Simulation summary

With GGA-PBE, we obtain for B2 TiCo (110) (space group Pm3̄m) (t_film = 4.2 Å) a near-Fermi-level density of states (DOS, window half-width ≈ 0.2 eV) of 0.936 states/eV per atom and a maximum site-projected spin moment of 0.000 Bohr magnetons.
Calculations on omega-Zr (0001) (space group P6/mmm) (t_film = 8.3 Å) with PBEsol+SOC yield a near-Fermi-level density of states (DOS, window half-width ≈ 0.2 eV) of 1.493 states/eV per atom.
Calculations on Nb (311) (t_film = 4.5 Å) with GGA-PBEsol yield a near-Fermi-level density of states (DOS, window half-width ≈ 0.2 eV) of 1.321 states/eV per atom.
With DFT-LDA, we obtain for FeNiB₂ (010) (space group Amm2) (t_film = 8.4 Å) a near-Fermi-level density of states (DOS, window half-width ≈ 0.2 eV) of 0.601 states/eV per atom, a spin polarization ratio near the Fermi energy of -20.80 % and a maximum site-projected spin moment of 1.415 Bohr magnetons.
With GGA-PBE, we obtain for the (11-20) surface of FePtNi2 (space group P-6m2) (7.9 Å film) a near-Fermi-level density of states (DOS, window half-width ≈ 0.2 eV) of 1.120 states/eV per atom, a spin polarization ratio near the Fermi energy of -59.19 % and a maximum site-projected spin moment of 3.004 Bohr magnetons.
Calculations on ordered NiP₀.₅As₀.₅ (112̄0) (space group P6̄m2) (t_film = 3.5 Å) with rVV10 yield a near-Fermi-level density of states (DOS, window half-width ≈ 0.2 eV) of 0.516 states/eV per atom.
With r²SCAN, we obtain for the (100) surface of MgAg3 (space group I4/mmm) (10.2 Å film) a near-Fermi-level density of states (DOS, window half-width ≈ 0.2 eV) of 0.371 states/eV per atom.
Calculations on Ti₃Pb (0001) (space group P6₃/mmc) (t_film = 4.7 Å) with GGA-PBEsol yield a near-Fermi-level density of states (DOS, window half-width ≈ 0.2 eV) of 1.974 states/eV per atom.
Calculations on MnNbP₂ (101̄0) (space group P3̄m1) (t_film = 11.3 Å) with GGA-PBEsol yield a near-Fermi-level density of states (DOS, window half-width ≈ 0.2 eV) of 0.670 states/eV per atom, a spin polarization ratio near the Fermi energy of -24.78 % and a maximum site-projected spin moment of 2.406 Bohr magnetons.
Calculations on AuSn₃ (110) (space group P4/mmm) (t_film = 8.4 Å) with PW91 yield a near-Fermi-level density of states (DOS, window half-width ≈ 0.2 eV) of 0.689 states/eV per atom.
Calculations on L12 Fe₃Pt (111) (space group Pm3̄m) (t_film = 4.2 Å) with GGA-PBE yield a near-Fermi-level density of states (DOS, window half-width ≈ 0.2 eV) of 1.230 states/eV per atom, a spin polarization ratio near the Fermi energy of -62.60 % and a maximum site-projected spin moment of 2.827 Bohr magnetons.
With r²SCAN, we obtain for MoSi (001) (space group P2₁3) (t_film = 9.8 Å) a near-Fermi-level density of states (DOS, window half-width ≈ 0.2 eV) of 0.677 states/eV per atom.